{"formula": "orthorhombic FeTeS", "sg": "#31", "xc": "r2SCAN", "stiffness coefficient c11 [GPa]": 222, "stiffness coefficient c12 [GPa]": 37.1, "stiffness coefficient c13 [GPa]": 70.8, "stiffness coefficient c22 [GPa]": 285, "stiffness coefficient c23 [GPa]": 46.3, "stiffness coefficient c33 [GPa]": 229}
{"formula": "cubic ZnMn2Te4", "sg": "#227", "xc": "r2SCAN+rVV10", "average Bader volume per Zn atom [Å³]": 17.2, "average Bader volume per Mn atom [Å³]": 12.9, "average Bader volume per Te atom [Å³]": 36.3}
{"formula": "rhombohedral Nd5Fe2B6", "sg": "#166", "xc": "r2SCAN", "remark": "4f moments left out", "d ln M/d ln V": 3.40, "hydrostatic bulk modulus [GPa]": 66.8}
{"formula": "ScNbZn4", "sg": "F-43m", "xc": "r2SCAN", "net magnetization [μB/atom]": 0.45}
{"formula": "triclinic CuMg2(PO4)2", "sg": "#2", "xc": "HSE06", "magnitude of the largest Cu magnetic moment within atomic spheres [μB]": 0.77}
{"formula": "tetragonal Hf2Ru5GaB2", "sg": "#127", "xc": "r2SCAN", "g(EF) [per eV per atom]": 0.58}
{"formula": "orthorhombic La2Ni3", "sg": "#64", "xc": "r2SCAN", "E_form [eV atom⁻¹]": -0.27}
{"formula": "ScZrN2", "sg": "P4/mmm", "xc": "r2SCAN", "unscreened free-carrier plasma energy ħω_p [eV]": 6.65, "minimum principal-axis bare plasma energy ħω_p,min [eV]": 6.52, "lowest plasmon energy ħω_pl [eV]": 2.40, "width of the transparent region above the plasmon frequency [eV]": 0.38, "Q_LSP (−ε′/ε″) at 633 nm": 5.2, "percentage of solar radiation absorbed by an opaque slab [%]": 28}
{"formula": "tetragonal Sr4Mg", "sg": "#87", "xc": "r2SCAN", "Sr-site Vzz [×10²¹ V/m²]": -1.42, "electric field gradient asymmetry η at the strontium nucleus": 0.78, "abs(CQ) for Sr [MHz]": 10.5, "highest nuclear quadrupole resonance frequency of strontium [MHz]": 1.66, "Mg-site Vzz [×10²¹ V/m²]": -0.14, "electric field gradient asymmetry η at the magnesium nucleus": 0.00}
{"formula": "tetragonal TiNi6Al", "sg": "#123", "xc": "r2SCAN", "modulus of elasticity in shear [GPa]": 101, "Young modulus [GPa]": 260, "negative ratio of transverse to axial strain": 0.29, "mass density [g/cc]": 7.95, "hydrostatic bulk modulus [GPa]": 209, "universal elastic anisotropy (AU)": 1.0}
{"formula": "monoclinic Cu2Br3", "sg": "#9", "xc": "HSE06", "computed band gap [eV]": 0.00}
{"formula": "monoclinic Tb3AcS6", "sg": "#11", "xc": "r2SCAN+rVV10", "shortest Tb–S bond length [Å]": 2.66, "shortest Ac–S bond length [Å]": 3.03}
{"formula": "tetragonal BaScPd", "sg": "#129", "xc": "r2SCAN", "ε2^inter(3 eV)": 5.3, "ε2^inter(5 eV)": 4.9}
{"formula": "monoclinic C15H7NO3", "sg": "#4", "xc": "r2SCAN+rVV10 shifted to the HSE06 gap", "computed blueshift of the absorption onset from the bandgap [eV]": 0.00, "optical absorption edge at 10 μm⁻¹ (direct transitions only) [eV]": 2.14, "589 nm absorption coefficient due to k-conserving transitions [per μm]": 0.00, "ideal solar cell efficiency for a 0.5 μm thick absorber with direct absorption only [%]": 20.2}
{"formula": "orthorhombic Au3InSn", "sg": "#59", "xc": "r2SCAN", "color coordinate L*": 89, "redness (a*)": 0.00, "CIELAB b* (+ yellow, − blue)": 5, "chroma C*": 5}
{"formula": "Ag6SnSb", "sg": "Pmm2", "xc": "r2SCAN", "computed band gap [eV]": 0.00}